First-principles data

Q: What does HSE06 hybrid DFT give for NiSbAs [P2/m, No. 10]?
A: The theoretical electronic band gap E_g with SOC included is 0.00 eV.

Task: estimate the r2SCAN meta-GGA result for KH2PO3S [Cm].
Answer: Bader partial charge averaged over K sites 0.88 e, Bader partial charge averaged over H sites 0.67 e, Bader partial charge averaged over P sites 3.42 e, Bader partial charge averaged over O sites -1.50 e and Bader partial charge averaged over S sites -1.14 e

Q: What does r2SCAN meta-GGA give for ScHf6Zr [Amm2, No. 38]?
A: The n(Sc 3d) per atom summed over filled states is 1.8, the occupied Sc 3d band center relative to the Fermi level is -1.38 eV, the n(Hf 5d) per atom summed over filled states is 3.0, the occupied Hf 5d band center relative to the Fermi level is -1.58 eV, the n(Zr 4d) per atom summed over filled states is 3.1 and the occupied Zr 4d band center relative to the Fermi level is -1.53 eV.

Q: What does HSE06 hybrid DFT give for Ca7IrN6 [Ibam, No. 72]?
A: The theoretical band gap is 1.25 eV.

Q: What does HSE06 hybrid DFT give for Rb2SbBr5 [I4mm, No. 107]?
A: The theoretical direct band gap is 3.69 eV, the theoretical electronic band gap E_g with SOC included is 3.33 eV and the theoretical direct band gap with SOC is 3.61 eV.

Task: estimate the r2SCAN meta-GGA result for La2Rh2GeSi [P4mm].
Answer: ⟨V_Bader⟩(La) 25.7 Å3, ⟨V_Bader⟩(Rh) 18.2 Å3, ⟨V_Bader⟩(Ge) 22.2 Å3 and ⟨V_Bader⟩(Si) 20.2 Å3

Q: What does r2SCAN shifted to the HSE06 gap + SOC give for Rb3Au2TlBi2 [Pm]?
A: The refractive index n (λ → ∞) is 3.72, the optical permittivity ε_opt is 13.8, the index of refraction n for 589 nm light is 3.24, the zero-frequency electronic birefringence Δn(0) is 0.646, the Δn at 589 nm is 1.010 and the absorption threshold for vertical transitions at α = 1 μm⁻¹ is 0.88 eV.

Q: What does r2SCAN meta-GGA give for Hf3CSe3 [P2_1/m, No. 11]?
A: The Hf 5d partial density of states at the Fermi level per eV per Hf atom is 0.37, the C 2p partial density of states at the Fermi level per eV per C atom is 0.037 and the Se 4p partial density of states at the Fermi level per eV per Se atom is 0.074.

Q: What does r2SCAN meta-GGA give for U2Ti [P6/mmm]?
A: The bare plasma frequency ω_pl is 3.90 eV, the rms electron group velocity at E_F is 2.73 ×10⁵ m/s, the ρλ is 9.44 ×10⁻¹⁶ Ω m², the lowest free-carrier plasma energy is 3.58 eV, the maximum plasma frequency is 4.47 eV and the ρλ product along the best axis is 7.11 ×10⁻¹⁶ Ω m².

Task: estimate the r2SCAN meta-GGA result for YZnAl4 [Cmcm, No. 63].
Answer: worst-axis ρ_0λ 20.1 ×10⁻¹⁶ Ω m²

Q: What does r2SCAN+rVV10 give for C19H24N4O2 [P1]?
A: The shear modulus μ is 5.6 GPa, the Young modulus is 14.8 GPa, the Poisson's ratio is 0.32, the volumetric mass density is 1.35 g/cc, the B is 13.0 GPa and the universal anisotropic index is 4.9.

Task: estimate the r2SCAN+rVV10 result for C12H14O2S [P21].
Answer: formation energy from the elements -0.15 eV per atom

Task: estimate the HSE06 hybrid DFT result for pyrochlore Pt2In2O7.
Answer: theoretical direct band gap 3.82 eV, theoretical electronic band gap E_g with SOC included 3.59 eV and theoretical direct band gap with SOC 3.59 eV

Q: What does HSE06 hybrid DFT give for Cs4(O2)6Br [Im-3, No. 204]?
A: The maximum absolute local magnetic moment on O (atomic-sphere integration) is 0.16 μ_B.

Task: estimate the r2SCAN meta-GGA result for Ti4GeAs7 [Pm, No. 6].
Answer: Ti 3d partial density of states at the Fermi level per eV per Ti atom 0.42, Ge 4s partial density of states at the Fermi level per eV per Ge atom 0.031, Ge 4p partial density of states at the Fermi level per eV per Ge atom 0.070, As 4s partial density of states at the Fermi level per eV per As atom 0.019 and As 4p partial density of states at the Fermi level per eV per As atom 0.13

Task: estimate the r2SCAN+rVV10 result for Pb(IO3)2 [Pbcn, No. 60].
Answer: ΔE(VB1–VB2) 0.00 eV

Q: What does r2SCAN meta-GGA give for La2Cu5Zn [Cmcm, No. 63]?
A: The ⟨V_Bader⟩(La) is 22.2 Å3, the ⟨V_Bader⟩(Cu) is 16.6 Å3 and the ⟨V_Bader⟩(Zn) is 21.4 Å3.

Q: What does r2SCAN meta-GGA give for Mg2Zn3Ga8 [C2/m, No. 12]?
A: The reflectivity at 450 nm is 75 %, the reflectivity at 550 nm is 74 %, the reflectivity at 633 nm is 73 % and the reflectivity at 650 nm is 72 %.

Task: estimate the r2SCAN meta-GGA result for HoCd2 [P6/mmm, No. 191].
Answer: DOS at E_F 0.64 per eV per atom

Task: estimate the r2SCAN+rVV10 result for C16H16Ag2F6N2O6S4 [P-1, No. 2].
Answer: elastic stiffness C44 6.4 GPa, elastic stiffness C55 11.1 GPa, elastic stiffness C66 6.1 GPa, elastic stiffness C14 -1.8 GPa, elastic stiffness C15 -2.6 GPa and elastic stiffness C16 0.1 GPa

Task: estimate the r2SCAN meta-GGA result for CaPd4In2Ga [R-3m, No. 166].
Answer: width of the hyperbolic region 0.00 eV and mean interband ε″ (800–2500 nm) 28

Task: estimate the r2SCAN+rVV10 shifted to the HSE06 gap result for RbK5O3 [C2/m, No. 12].
Answer: theoretical E_onset − E_g 0.25 eV, absorption threshold for vertical transitions at α = 10 μm⁻¹ 2.73 eV, direct optical absorption coefficient α at λ = 589 nm 3.1 per μm and theoretical maximum power conversion efficiency of a 0.5 μm thick solar cell from direct absorption 19.9 %

Q: What does r2SCAN meta-GGA give for Mg2MnAu8 [C2/m]?
A: The saturation magnetization is 0.28 T and the spin polarization ratio at the Fermi level is 2 %.

Task: estimate the r2SCAN+rVV10 result for C4H14Br2N2 [P21/c].
Answer: ⟨V_Bader⟩(C) 8.2 Å3, ⟨V_Bader⟩(H) 5.1 Å3, ⟨V_Bader⟩(N) 13.0 Å3 and ⟨V_Bader⟩(Br) 42.3 Å3

Q: What does r2SCAN+U give for Fe7Si2O12 [C2/c]?
A: The electron effective mass for density of states calculations is 3.9 m₀, the effective density of states in the conduction band at 300 K is 1.9e+20 cm^-3, the spacing of the two lowest conduction bands in the spin channel of the CBM is 0.00 eV, the absolute energy difference between the majority- and minority-spin conduction band edges is 1.24 eV, the hole effective mass is 3.9 m₀ and the density-of-states mass m_d* for holes is 2.3 m₀.

Q: What does r2SCAN shifted to the HSE06 gap give for BaNb3O7N [Cm, No. 8]?
A: The n (λ = 589 nm, E at 37° to c) is 2.19, the refractive index along the b axis at 589 nm is 2.27 and the refractive index for 589 nm light polarised at an angle of 37° to the a-axis is 2.39.

Q: What does r2SCAN+rVV10 give for Rb4P3 [Cmcm, No. 63]?
A: The distance to the convex hull is 1 meV/atom, the E_coh per atom is 2.50 eV per atom and the volumetric mass density is 3.15 g/cc.

Task: estimate the r2SCAN meta-GGA result for CaCu6Sb2 [P4/mmm, No. 123].
Answer: volume per atom 17.4 Å³ per atom

Task: estimate the r2SCAN meta-GGA result for the 99Ru Mössbauer spectrum of NbRuPdPt [Pmmm].
Answer: Ru isomer shift relative to Ru metal -0.23 mm/s, Mössbauer quadrupole coupling of ruthenium -0.30 mm/s, principal EFG component V_zz at the Ru site -3.87 ×10²¹ V/m² and ruthenium electric field gradient (EFG) asymmetry parameter 0.60

Task: estimate the r2SCAN+rVV10 result for Sr2Ca4Sb3F2 [I4/mmm].
Answer: volume per atom 26.8 Å³ per atom

Task: estimate the r2SCAN meta-GGA result for Ti5W [P-62m].
Answer: σ_abs/V for a small spherical nanoparticle in water at λ = 400–700 nm 12 μm²/μm³ and σ_abs/V for a small spherical nanoparticle in water at λ = 700–1350 nm 3.5 μm²/μm³

Q: What does HSE06 hybrid DFT give for Ra2EuSbO6 [Fm-3m, No. 225]?
A: The theoretical direct band gap is 3.43 eV.